With r²SCAN + spin-orbit coupling, we obtain for electron transport in CdCu2GeS3Te [#8] (remark: The undoped crystal's own electrons and holes change the coefficient by 10 μV/K or more up to 10¹⁸ per cm³ at 600 K and up to 10¹⁹ at 900 K, and the second set's often at heavier doping and lower temperature too. Those values hang on the gap, and on giving electrons and holes the same relaxation time. r2SCAN usually makes a gap too narrow. HSE06 gives these bands a gap of 1.17 eV) a maximum PF/τ at room temperature with a Seebeck coefficient of at least 100 μV/K in magnitude of 1.3 ×10¹⁰ W/(m K² s), a maximum PF/τ at 600 K with a Seebeck coefficient of at least 100 μV/K in magnitude of 6.5 ×10¹⁰ W/(m K² s) and a maximum PF/τ at 900 K with a Seebeck coefficient of at least 100 μV/K in magnitude of 19 ×10¹⁰ W/(m K² s).